Computed values

| crystal | symmetry | system | method | result |
|---|---|---|---|---|
| Ti3InB | Pm-3m | - | r²SCAN | bulk modulus 131 GPa |
| Mo15N16 | Cm | - | r²SCAN | formation energy -0.50 eV/atom |
| GdAg4Cu4In3Ga4Se16 | P-4 | - | HSEsol | formation energy -0.65 eV/atom |
| BeS | Cc | (010) surface | r²SCAN | surface formation energy 0.50 J m⁻² |